First-principles data

- Rb4GeSe4 (P42/nmc): r2SCAN+rVV10 formation energy -1.17 eV/atom
- CaMnFeF<sub>6</sub> (P4<sub>2</sub>nm): r2SCAN+U formation energy -3.21 eV/atom
- PrNdS<sub>2</sub>F<sub>2</sub> (P4mm): r2SCAN formation energy -3.36 eV/atom
- TlPb2YBr8 (P2/m): r2SCAN+rVV10 formation energy -1.35 eV/atom
- SrHf7O15 (P1): r2SCAN formation energy -3.69 eV/atom
- Sc<sub>3</sub>PtC (Imma): r2SCAN formation energy -0.89 eV/atom
- Mg<sub>2</sub>Ag<sub>3</sub> (I4/mmm): r2SCAN formation energy -0.17 eV/atom
- KVBr<sub>2</sub>F<sub>4</sub> (C2/m): r2SCAN+rVV10 formation energy -2.41 eV/atom
- Ca<sub>6</sub>In<sub>2</sub>NSe (Fm-3m): r2SCAN+rVV10 formation energy -0.97 eV/atom
- PdPt4Au4 (I4/mmm): r2SCAN formation energy 0.03 eV/atom
- WPt4 (I4/m): r2SCAN formation energy -0.28 eV/atom
- MnRhPtCu (F-43m): r2SCAN formation energy -0.31 eV/atom
- Pr<sub>5</sub>Ru<sub>19</sub>P<sub>12</sub> (P-62m): r2SCAN formation energy -0.89 eV/atom
- K<sub>2</sub>IF (P4/nmm): r2SCAN+rVV10 formation energy -2.33 eV/atom
- Mg<sub>5</sub>PdIn<sub>2</sub> (I4/mmm): r2SCAN formation energy -0.23 eV/atom
- C<sub>10</sub>H<sub>10</sub>Cl<sub>6</sub>CoN<sub>2</sub> (P-1): r2SCAN+rVV10 formation energy -0.28 eV/atom
- SrCo<sub>2</sub>In<sub>5</sub> (Immm): r2SCAN formation energy -0.12 eV/atom
- Nb<sub>3</sub>InBi<sub>5</sub> (P6/mmm): r2SCAN+rVV10 formation energy 0.04 eV/atom
- Sr<sub>8</sub>Cr<sub>3</sub>N<sub>8</sub> (C2/m): r2SCAN formation energy -0.91 eV/atom
- ZrNiAl2 (R-3m): r2SCAN formation energy -0.64 eV/atom
- Ag<sub>5</sub>Au<sub>3</sub>S<sub>4</sub> (P1): r2SCAN formation energy -0.11 eV/atom
- KCuCrF<sub>6</sub> (P2<sub>1</sub>/c): r2SCAN+U formation energy -2.70 eV/atom
- Mg<sub>3</sub>Ru<sub>3</sub>Ga<sub>2</sub>B (P-62m): r2SCAN formation energy -0.26 eV/atom
- Heusler HoAg2In: r2SCAN formation energy -0.42 eV/atom